| compound | case | theory | remark | result |
|---|---|---|---|---|
| rhombohedral (R3m) InGaZnO4 in which 6.25% of the In is replaced by Lu ([Lu] = 7.7×10²⁰ cm⁻³) | crystal with Ga and Zn in separate layers, periodic array of neutral dopants, at the undoped r2SCAN lattice, no spin-orbit coupling | TASK on r2SCAN geometries | not checked against measurements | shift of the valence band edge on doping (aligned at the host's cores) -0.004 eV; spectral weight kept by the valence band edge 99 %; share of the valence band edge on Lu 0.0 %; shift of the conduction band edge on doping (aligned at the host's cores) 0.065 eV; spectral weight kept by the conduction band edge 99 %; share of the conduction band edge on Lu 0.6 % |
| aqueous scission of the zirconium–oxygen bond in Zr(OH)F2-OZr(OH)3 (a molecular model for ZrO2) by HF in the presence of H3O⁺ | 3 further explicit waters, etchant at 1 mol/L, its parts already together, a path on which the metal first binds the new group | LC-ωPBE-D3(BJ)/SMD//B3LYP-D4 | this method missed its lab check; the change with temperature is unreliable; the metal has fewer neighbors than in many solids, so may react far more easily than its film; the metal may hold too few waters; ωB97M-V's barriers on metals are below measured ones; forms with a further bridge, which can be much lower, were left out | log10 of the Eyring rate per bond in s⁻¹ (80 °C, 1 mol/L of preassociated etchant) 4.2 |
| reaction Rh(CO)* → Rh* + CO* on Si-terminated MnP-type RhSi(011) (axes b < a < c) precovered with 15.2 Si per nm² | 1.58 nm² cell | harmonic transition-state theory on RPBE//rev-vdW-DF2 | the surface itself rearranges | log10 of the forward rate constant in s⁻¹ (200 °C) -3.2; log10 of the forward rate constant in s⁻¹ (300 °C) -0.6; log10 of the forward rate constant in s⁻¹ (400 °C) 1.3 |
| α-cristobalite SiO2(101) with 4.9 single silanols per nm² | reaction O-H* + Co(iPr-amd)2 → O-Co(iPr-amd)* + HiPr-amd (first ligand exchange; iPr-amd = N,N'-diisopropylacetamidinato), 1.63 nm² cell | RPBE//r2SCAN+rVV10 | r2SCAN+rVV10 missed its lab check on barriers; a spin crossing wasn't calculated; its electronic state is in doubt | activation barrier (from the adsorbed state) 0.49 eV |
| EtSH adsorbed on fluorinated MgO(111), with 13.1 bridging F per nm² | coverage 1.09 per nm², intact | r2SCAN+rVV10 | - | shortest nonbonded distance from adsorbate H to surface Mg 3.42 Å |
| the aqueous oxidation of the Si-Si bond of Si(OH)2-Si on an edge of a ten-atom cage cut from silicon and capped with H, as on a (100) face (a cluster model of silicon) by H2O2 with F⁻ | 3 further explicit waters, etchant at 1 mol/L, its parts already together, multistep oxidation | ωB97M-V/SMD//B3LYP-D4 | this method missed its lab check | electronic energy of the product complex relative to the separated reactants -574.9 kJ/mol |
| amorphous InGaZnO4 (cooled at 3 K/ps) | O atom (bonded to 3 Ga; 3.56 Å from the defect) at an O vacancy with one H 3.7 Å away (charge -1; as H on metal; the missing O was bonded to 1 In, 1 Ga and 2 Zn; the metals nearest to the vacant site are Ga at 1.2 Å, Ga at 1.7 Å, Ga at 2.8 Å, Zn at 3.0 Å and In at 3.3 Å) | HSE06 on r2SCAN geometries | such values missed their lab check; a learned potential made the glass; it may ionize in a larger cell; metals trap two of the electrons, and in HSE06 such forms are almost never as stable as charge +1 | quadrupole coupling C_Q of ¹⁷O 3.86 MHz |
| amorphous Ga-Zn-O with Ga:Zn = 1:5 | Ga atom (with a share of the trapped electrons; neighbours O at 1.91, 1.98 and 1.99 Å; nearest metal Zn at 2.44 Å; 1.62 Å from the defect) at an O vacancy holding one H (charge -1; as H on metal; the missing O was bonded to 1 Ga and 3 Zn; nearest metals Ga at 1.6 Å, Zn at 1.8 Å, Zn at 2.1 Å, Zn at 2.7 Å and Ga at 3.2 Å) | LAK on r2SCAN geometries | such values missed their lab check; a learned potential made the glass; metals trap two of the electrons, and in HSE06 such forms are almost never as stable as charge +1 | quadrupole coupling C_Q of ⁷¹Ga -29.0 MHz; field-gradient asymmetry η 0.67 |